Simulation summary

formula & symmetry & theory & remark & excess enthalpy over a mechanical mixture of C2/m Ca$_{3}$V$_{2}$O$_{8}$ and C2/m Ca$_{3}$Nb$_{2}$O$_{8}$ [meV atom⁻¹] \\
\hline
VNbCa$_{3}$O$_{8}$ & Cm, no. 8 & SCAN & doubtful: it includes the strain energy of another functional's geometry & 15.13 \\